Simulation summary

We ran LAK on r2SCAN geometries on an In atom (bonded to 6 O at 2.09 to 2.35 Å) in amorphous In-Zn oxide (In:Zn = 5:1) (defect-free, quenched sample 7) (remark: such values missed their lab check, which had only other elements; a learned potential made the glass) and found that its quadrupole coupling constant C_Q of ¹¹⁵In is -164 MHz.
We ran ωB97M-V//ωB97X-D3(BJ) on the gas-phase reaction Rh(Me-amd)(CO)2 + H2O → RhH(Me-amd)(OH)(CO)2 (Me-amd: N,N'-dimethylacetamidinate) (remark: this method missed its lab check on activation energies) and found that its enthalpic barrier at 298 K from infinitely separated reactants along the singlet reaction path is 176.7 kJ/mol.